DFT results

transition-state theory on optB88-vdW//r2SCAN+rVV10 (no better than guessing on published processes) predicts that the initial uptake of tricarbonyl(trimethylenemethane)ruthenium after the inhibitor butanethiol (100 Pa; a layer with a one-molecule gap in each cell wherever it stays) on adsorbate-free TiN(100) paired with non-crystalline SiO2 bearing 4.1 OH per square nanometre (precursor supplied at 10 Pa) (remark: r2SCAN+rVV10 missed its lab check on sticking probabilities; first steps on ideal surfaces, not a film's selectivity; one patch of a glass that a learned potential made; the reference surface relaxed to a lower form; the slab has a lower form; this approach missed its lab check on selectivity; uptake on TiN(100) is rough) has a log10 of the uptake rate on TiN(100) over that on SiO2 (150 °C) of -27.5.